wolframite-type MgWO4 [P2/c], (010)-oriented surface, 17.3 Å thick; DFT (PBEsol); electron affinity 3.7 eV
ScZnInO4 [R3m], (11-20) surface, 8.5 Å film; DFT (r2SCAN); electron affinity 3.2 eV
NbSeSBr2 [P-1], 2D slab, 2 monolayers; HSE06@PBE; electron affinity 3.3 eV
GaAl2As3 [Imm2], (100)-oriented surface, 8.0 Å thick; PW91; electron affinity 4.0 eV